Computed values

When the AlCl(OH₂) + Cl channel of gas-phase AlCl₂(OH₂) dissociation is calculated with PBE0-D3(BJ)//ωB97X-D3(BJ) (remark: not checked against measurements), the BDE(0 K) is 3.60 eV.
When the GeH₂ + Cl channel of gas-phase GeH₂Cl dissociation is calculated with PBE0-D3(BJ)//ωB97X-D3(BJ) (remark: not checked against measurements), the BDE(0 K) is 3.14 eV.